DFT results

Compound, Space group, Case, Functional, Result
tetragonal ordered CoMoSi1.5Ge0.5, "P4mm, no. 99", -, vdW-DF-cx, density of states within about 0.2 eV of the Fermi energy 0.798 states/eV per atom
tetragonal Ga2Cu2La, "P4/nmm, no. 129", -, r²SCAN, density of states within about 0.2 eV of the Fermi energy 0.593 states/eV per atom
Pt3Ni2GeSi4, Amm2, -, rMS-RPBEl, density of states within about 0.2 eV of the Fermi energy 0.427 states/eV per atom
tetragonal Ni5Fe3, "P4/mmm, no. 123", -, PBEsol+SOC, density of states within about 0.2 eV of the Fermi energy 0.799 states/eV per atom; largest on-site spin moment 2.618 μB; maximum absolute local orbital moment 0.054 μB
tetragonal AuPt4Ti5, "P4/mmm, no. 123", -, HLE17, density of states within about 0.2 eV of the Fermi energy 1.238 states/eV per atom
cubic CuPt7, "Fm-3m, no. 225", "uniaxial [111] strain of +2%, laterally clamped", HSE, density of states within about 0.2 eV of the Fermi energy 0.677 states/eV per atom
tetragonal GaFeNi2N, "P4/mmm, no. 123", -, DFT-LDA, density of states within about 0.2 eV of the Fermi energy 0.431 states/eV per atom; spin polarization P close to the Fermi level 0.59 %; largest on-site spin moment 1.725 μB
rhombohedral Al3Co2Fe3, "R3m, no. 160", under 3 GPa pressure, AM05, density of states within about 0.2 eV of the Fermi energy 0.717 states/eV per atom; spin polarization P close to the Fermi level 33.06 %; largest on-site spin moment 2.416 μB